Simulation summary

compound; space group; functional; average electron effective mass [m0]
Cd3SeSTe; C2221; LDA; 0.05
BAl3P3As; Pmm2; PBEsol; 0.39
Sn2TaSb3O12; P1; r2SCAN; 0.51
NaLaHf2O6; R3; r2SCAN; 1.26
Na2Be2PAs; P-6m2; N12; 0.55
ZrSn2S2Se4; P3m1; r2SCAN+rVV10; 0.49
CdAl2SeTe3; P1; HSE06; 0.20
Sc5AgS8; F-43m; LDA; 0.57
ordered Cs0.75Rb0.25Cl; Cmmm; LDA; 0.56
K2ThAu2Te4; C2/m; r2SCAN; 0.44
B4CO4; I-4; PBEsol; 0.55
Na2InSbI3Br3; P1; rev-vdW-DF2; 0.67